DFT results

When the reaction Ta(NMe2)5 → Ta(NMe2)4* + NMe2* (dissociative adsorption) on uncovered Cu(111) surface (lateral cell area of 0.88 nm²) is calculated with r²SCAN+rVV10 (remark: not checked against measurements), the E_ads before reaction (negative = bound) is -1.31 eV and the energy of the product relative to the separated reactants is -0.81 eV.
We ran HSE06-D3(BJ)//r²SCAN+rVV10 with a ωB97M-V cluster correction on the etch step (*O)SiF3 + Cl(g) → *O• + SiClF3(g) (Cl• breaking the last Si-O back bond, from the Si side; once the site has reacted with 2 HF) on a-SiO2 surface, F surface density 4.1 nm⁻² (Si site, starting bonds (Å): F 1.56, F 1.57, F 1.57, O 1.60, cell 1.45 nm²) (remark: not checked against measurements; one patch of a glass that a learned potential made; one site of one small amorphous model; the surface is metastable, as it has a lower form; without the halogen atom's spin-orbit coupling) and found that its E_ads before reaction (negative = bound) is -0.20 eV, its overall reaction energy, separated reactants to separated products is 1.62 eV and its energy of the adsorbed product state with respect to the separated reactants is 1.07 eV.
When the reaction N-AlMeCl* + H → N-AlCl* + CH4 (ligand's removal by a hydrogen atom; following N-H* + AlMe2Cl → N-AlMeCl* + CH4; the grafted Al is bonded to one N and one NH2 of the surface) on AlN(10-10) slab whose top Al atoms each carry one NH2 and whose top N atoms each carry one H (lateral cell size 0.93 nm²) is calculated with RPBE//r²SCAN+rVV10 (remark: not checked against measurements), the adsorption energy E_ads of the reactant (negative = exothermic) is 0.15 eV, the overall reaction energy ΔE (isolated reactants → isolated products) is -1.73 eV, the pre-desorption reaction energy E_rxn (vs. separated reactants) is -1.62 eV and the energy required to desorb the gaseous product is -0.11 eV.
When the reaction N-SiF3* + NH3 → N-SiF2(NH2)* + HF (co-reactant's ligand exchange; following N-H* + SiF4 → N-SiF3* + HF; the grafted Si is bonded to one NH of the surface) on β-Si3N4(0001) surface with 6.0 NH2/nm² and 6.0 NH/nm² (lateral cell size 1.50 nm²) is calculated with rev-vdW-DF2//r²SCAN+rVV10 (remark: not checked against measurements), the adsorption energy E_ads of the reactant (negative = exothermic) is -0.49 eV, the overall reaction energy ΔE (isolated reactants → isolated products) is 0.82 eV, the pre-desorption reaction energy E_rxn (vs. separated reactants) is 0.01 eV and the energy required to desorb the gaseous product is 0.81 eV.
When the ligand transfer O* + BBr3 → O-BBr2* + Br*, which hands Br to a top Mg atom (originally bonded to 5 O) on pristine MgO(100) surface (A = 1.41 nm² per surface cell) is calculated with rev-vdW-DF2//r²SCAN+rVV10 (remark: not checked against measurements), the E_ads before reaction (negative = bound) is -2.07 eV.
We ran rev-vdW-DF2//r²SCAN+rVV10 on the reaction Si-H* + Al(acac)3 → Si-Al(acac)2* + Hacac (ligand exchange on a hydrogen-ended surface) on Si(100)-2×1 fully terminated by H–Si–Si–H dimers (lateral cell size 1.18 nm²) (remark: not checked against measurements) and found that its adsorption energy E_ads of the reactant (negative = exothermic) is -0.69 eV, its overall reaction energy ΔE (isolated reactants → isolated products) is 1.13 eV and its pre-desorption reaction energy E_rxn (vs. separated reactants) is 1.37 eV.
We ran HSE06-D3(BJ)//r²SCAN+rVV10 on the ligand transfer F* + HI → I* + HF, which hands I to a top In atom (originally bonded to 6 F) on (01-12)-oriented InF3 surface (A = 1.17 nm² per surface cell) (remark: not checked against measurements) and found that its E_ads before reaction (negative = bound) is -0.40 eV, its overall reaction energy, separated reactants to separated products is -0.82 eV, its energy of the adsorbed product state with respect to the separated reactants is -1.23 eV and its energy change on desorption of the gaseous product is 0.41 eV.
We ran r²SCAN+rVV10 on the etch step *GaF + F2(g) → *GaF-F + F (on 1 As), where F is shared with Ga (F2 splitting its F-F bond; once the site has reacted with 1 F2) on clean GaAs(110) (1.35 nm² slab model) (remark: not checked against measurements) and found that its adsorption energy E_ads before reaction (negative = exothermic) is -0.16 eV and its E(product) − E(separated reactants) is -5.45 eV.
When the reaction WCl5 → WCl4* + Cl* (dissociative adsorption) on uncovered Au(111) surface (lateral cell area of 1.16 nm²) is calculated with RPBE//r²SCAN+rVV10 (remark: not checked against measurements), the E_ads before reaction (negative = bound) is 1.04 eV, the energy of the product relative to the separated reactants is 1.36 eV and the E(product, best site found) − E(separated reactants) is 1.39 eV.
We ran r²SCAN+rVV10 on the reaction RuO4 → RuO3* + O* (dissociative adsorption) on uncovered Ru(0001) surface (lateral cell area of 1.01 nm²) (remark: not checked against measurements) and found that its E_ads before reaction (negative = bound) is -4.76 eV.
When the ligand transfer F* + SnCl4 → Cl* + SnFCl3, which hands Cl to a top Al atom (originally bonded to 3 O and 3 F) on F-terminated α-Al2O3(0001) (15.3 F/nm²) (A = 1.37 nm² per surface cell) is calculated with ωB97M-V//r²SCAN+rVV10 (remark: not checked against measurements), the E_ads before reaction (negative = bound) is -0.39 eV and the reaction energy from the separated reactants to the separated products, in the surface's lowest form found is 1.42 eV.
We ran HSE06-D3(BJ)//r²SCAN+rVV10 on the reaction Ge-H* + ZnEt2 → Ge-ZnEt* + C2H6 (ligand exchange on a hydrogen-ended surface) on Ge(111) with one H atom bonded to every first-layer Ge atom (lateral cell area of 1.25 nm²) (remark: not checked against measurements) and found that its E_ads before reaction (negative = bound) is -0.54 eV, its reaction energy ΔE, separated reactants → separated products is -1.40 eV, its pre-desorption reaction energy, from separated reactants to adsorbed products is -1.63 eV and its ΔE_des of the gaseous product is 0.23 eV.
We ran HSE06-D3(BJ)//r²SCAN+rVV10 on the reaction O-H* + ZnEt2 → O-ZnEt* + C2H6 (first ligand exchange) on OH-saturated 4H-SiC(0001) surface, one OH per top Si (lateral cell size 0.98 nm²) (remark: not checked against measurements; on the hexagonally stacked one of this polytype's two terraces) and found that its adsorption energy E_ads of the reactant (negative = exothermic) is -0.54 eV, its overall reaction energy ΔE (isolated reactants → isolated products) is -1.78 eV, its pre-desorption reaction energy E_rxn (vs. separated reactants) is -2.04 eV and its energy required to desorb the gaseous product is 0.26 eV.
When the reaction C3H8(g) → CH(CH3)2* + H* (dissociative adsorption; CH(CH3)2 goes to the In atom and H to the N atom) at two top atoms that face each other across a trough (bare In and bare N) on unpassivated clean InN(10-10) surface (lateral cell area of 1.61 nm²) is calculated with RPBE//r²SCAN+rVV10 (remark: not checked against measurements), the E_ads before reaction (negative = bound) is 0.22 eV and the energy of the product relative to the separated reactants is -0.41 eV.
When the ligand transfer F* + Ga(CH3)3 → CH3* + GaF(CH3)2, which hands CH3 to a top Li atom (originally bonded to 5 F) on (100)-oriented LiF surface (A = 1.18 nm² per surface cell) is calculated with ωB97M-V//r²SCAN+rVV10 (remark: not checked against measurements), the E_ads before reaction (negative = bound) is -0.71 eV.
We ran ωB97M-V//r²SCAN+rVV10 on the reaction H(g) + SiH2Cl* → SiH2* + HCl(g) (abstraction by a radical) at a surface C atom on 2×1-reconstructed diamond(001) surface, otherwise fully H-terminated (C-H at a neighbouring site, 1.01 nm² periodic surface cell) (remark: not checked against measurements) and found that its E_ads before reaction (negative = bound) is 0.04 eV, its reaction energy ΔE, separated reactants → separated products is 0.42 eV, its pre-desorption reaction energy, from separated reactants to adsorbed products is 0.25 eV and its ΔE_des of the gaseous product is 0.17 eV.
When the etch step *ZrCl + HCl(g) → *ZrCl-Cl + H (on 1 O), where Cl is shared with Zr (HCl splitting its H-Cl bond; once the site has reacted with 1 HCl) on bare monoclinic ZrO2(001) (1.07 nm² cell) is calculated with r²SCAN+rVV10 (remark: not checked against measurements; the surface is metastable, as it has a lower form), the adsorption energy E_ads before reaction (negative = exothermic) is -0.52 eV, the E(product) − E(separated reactants) is -1.21 eV and the energy of the same dissociation from the separated reactants to its lowest product found, which may be bonded otherwise than in the equation is -1.94 eV.
When the ligand transfer F* + TiCl4 → Cl* + TiFCl3, which hands Cl to a top Ga atom (originally bonded to 5 F) on amorphous GaF3 (1.39 nm² cell) is calculated with HSE06-D3(BJ)//r²SCAN+rVV10 (remark: not checked against measurements; a ligand has nearly transferred in the adsorbed state; one site of one small amorphous model), the E_ads before reaction (negative = bound) is -1.26 eV.
We ran RPBE//r²SCAN+rVV10 on the ligand transfer F* + Al(CH3)3 → CH3* + AlF(CH3)2, which hands CH3 to a top Sc atom (originally bonded to 6 F) on ScF3(100) surface at a six-coordinate site (A = 1.62 nm² per surface cell) (remark: not checked against measurements) and found that its E_ads before reaction (negative = bound) is -0.41 eV, its overall reaction energy, separated reactants to separated products is 0.56 eV, its energy of the adsorbed product state with respect to the separated reactants is -0.54 eV and its energy change on desorption of the gaseous product is 1.10 eV.
When the reaction GaMe3 → GaMe2* + Me* (dissociative adsorption) on monoclinic HfO2(-111), bare (lateral cell size 1.31 nm²) is calculated with HSE06-D3(BJ)//r²SCAN+rVV10 (remark: not checked against measurements), the adsorption energy E_ads of the reactant (negative = exothermic) is -1.67 eV and the energy of reaction from isolated reactants to product is -1.40 eV.
We ran HSE06-D3(BJ)//r²SCAN+rVV10 on the ligand transfer F* + Hacac → acac* + HF, which hands acac to a top Al atom (originally bonded to 5 F) on glassy AlF3 (A = 1.39 nm² per surface cell) (remark: not checked against measurements; one site of one small amorphous model) and found that its E_ads before reaction (negative = bound) is -2.09 eV, its energy of the adsorbed product state with respect to the separated reactants is -1.10 eV and its reaction energy from the separated reactants to the separated products, in the surface's lowest form found is -0.45 eV.
When the reaction TiCl4 → TiCl3* + Cl* (dissociative adsorption) on uncovered Ag(111) surface (lateral cell area of 1.15 nm²) is calculated with r²SCAN+rVV10 (remark: not checked against measurements), the E_ads before reaction (negative = bound) is -0.89 eV and the energy of the product relative to the separated reactants is -0.57 eV.
When the reaction O-H* + Zr(NEtMe)4 → O-Zr(NEtMe)3* + HNEtMe (first ligand exchange) on amorphous InGaZnO4 with 6.9 OH per nm² (1.16 nm² cell) is calculated with RPBE//r²SCAN+rVV10 (remark: not checked against measurements; crowded by its periodic images; one patch of a glass that a learned potential made), the adsorption energy E_ads of the reactant (negative = exothermic) is 0.55 eV.
We ran HSE06-D3(BJ)//r²SCAN+rVV10 on the reaction SiH4(g) → SiH3* + H* (dissociative adsorption; SiH3 goes to the Sb atom and H to the Al atom) at two bonded surface atoms (bare Al and bare Sb) on unpassivated clean AlSb(110) surface (lateral cell area of 1.61 nm²) (remark: not checked against measurements) and found that its E_ads before reaction (negative = bound) is -0.52 eV and its energy of the product relative to the separated reactants is -0.78 eV.
When the reaction SiH2Cl2(g) + H* → SiH2Cl* + HCl(g) (exchange with a surface group; the molecule's Cl atom bonds to the surface group's H atom, and the rest of the molecule stays on the surface) at a surface Ga atom on H-terminated GaN(0001) (three out of four top-layer atoms carry H, 1.05 nm² simulation cell) is calculated with rev-vdW-DF2//r²SCAN+rVV10 (remark: not checked against measurements), the E_ads before reaction (negative = bound) is -0.60 eV, the reaction energy ΔE, separated reactants → separated products is 0.67 eV, the pre-desorption reaction energy, from separated reactants to adsorbed products is -0.10 eV and the ΔE_des of the gaseous product is 0.77 eV.
When the ligand transfer Cl* + H(Me2amd) → Me2amd* + HCl (Me2amd = N,N'-dimethylacetamidinate), which hands Me2amd to a top La atom (originally bonded to 8 Cl) on (10-10)-oriented LaCl3 surface (A = 1.96 nm² per surface cell) is calculated with rev-vdW-DF2//r²SCAN+rVV10 (remark: not checked against measurements), the E_ads before reaction (negative = bound) is -1.36 eV, the overall reaction energy, separated reactants to separated products is 0.49 eV, the energy of the adsorbed product state with respect to the separated reactants is 0.30 eV and the energy change on desorption of the gaseous product is 0.19 eV.